| formula | symmetry | system | theory | result |
|---|---|---|---|---|
| GaBa4LiSb4 | I222, orthorhombic | temperature: 300 | Boltzmann equation in PET-MAD, on a structure that the potential relaxed and DFT didn't | off-diagonal share of the lattice thermal conductivity at room temperature in an MLIP-based BTE calculation 7.86 %; 4-phonon scattering normalised by total scattering for heat-transporting modes at room temperature (phonon Boltzmann equation, MLFF) 8.0 %; phonon mean free path at 50% cumulative lattice thermal conductivity at room temperature (BTE, machine-learning potential) 16.5 nm; 300 K lattice thermal conductivity (LTC) along a from the Peierls–Boltzmann equation using a machine-learned potential 0.96 W m⁻¹ K⁻¹; phononic thermal conductivity κph parallel to the crystallographic b axis at room temperature from the BTE with a machine learning potential (MLP) 1.13 W m⁻¹ K⁻¹; c-axis phonon thermal conductivity κph at room temperature (Boltzmann transport equation, MLFF) 1.15 W m⁻¹ K⁻¹ |
| ZnPdMn | Pnma, orthorhombic | - | r2SCAN | net magnetization 0.00 μB/atom |
| W2MoN6 | I41/amd | - | r2SCAN | modulus of rigidity (G) 26 GPa; Young's modulus E 71 GPa |
| VSc2ON2 | Immm, orthorhombic | - | r2SCAN | average volume per atom 10.6 Å³/atom |
| InLu3C | P6_3/mmc, hexagonal | - | r2SCAN | modulus of rigidity (G) 38.3 GPa; Young's modulus E 96 GPa |
| SnZnSe2 | Pnma, orthorhombic | - | r²SCAN+rVV10 | formation energy -0.60 eV/atom |
| GaNiYS4 | Pnma, orthorhombic | - | r²SCAN+rVV10 | maximum local magnetic moment 1.46 μB; magnetization 0.00 T; energy of the lowest non-ferromagnetic order relative to the ferromagnetic state -3.9 meV per magnetic atom |
| Cu4Y3ErGe4 | P6_3mc, hexagonal | - | r2SCAN | formation energy -0.76 eV/atom |
| NbCrYO7 | P-1, triclinic | - | r²SCAN+rVV10 | calculated VBM–CBM gap 2.71 eV |
| IrTiMnO6 | Cmm2, orthorhombic | - | r²SCAN+U | ρ_calc 7.11 g/cc; energy relative to the most stable decomposition products 17 meV per atom; N(EF) 0.19 per eV per atom |
| CuGa3O6 | R3 | - | r2SCAN | ρ_calc 6.37 g/cc; energy relative to the most stable decomposition products 51 meV per atom; cohesive energy 4.62 eV/atom |
| Sn2RhRu3Fe2 | P-4m2, tetragonal | - | r2SCAN | maximum local magnetic moment 3.39 μB; magnetization 0.90 T; absolute value of the spin polarization at EF 52 %; energy of the lowest non-ferromagnetic order relative to the ferromagnetic state 206 meV per magnetic atom |
| TcO3 | Pm-3m | double counting: following, bands: r2scan, kelvin: 600 | r²SCAN+DMFT at 600 K | share of the density of states projected onto magnetic ions at the poorer gap edge in dynamical mean-field theory (0 if there is no gap or a wide band sets it) 0.00 % |
| ScW2N5 | C2/c | - | r2SCAN | calculated direct band gap 1.41 eV |
| Be5Mn3Nb4 | P-6m2, hexagonal | - | r2SCAN | formation energy -0.13 eV/atom |
| BiAgMgAcAs | P3m1, trigonal | - | HSE06 | calculated VBM–CBM gap 0.88 eV |